As$_{2}$Co$_{2}$NiO$_{8}$ (C2/m) (transition: Néel) was studied in HSE06 fit to orders, where its paramagnetic Curie temperature θ$_{p}$ by energy-mapping analysis with HSE06 equals -4 K. Within HSE06 fit to orders, Fe$_{2}$MnO$_{5}$ (C2/c) (transition: Néel) is found to have a paramagnetic Curie temperature θ$_{p}$ by energy-mapping analysis with HSE06 of -576 K.